Crystal, Space group, Method, Remark, ΔE_mix vs. Pnma Bi2Se3 and Pnma Bi2S3 [meV/atom]
Bi2SeS2, "Pnma, orthorhombic", DFT (r2SCAN), doubtful: the cell and its end members may not have kept one structure, 0.843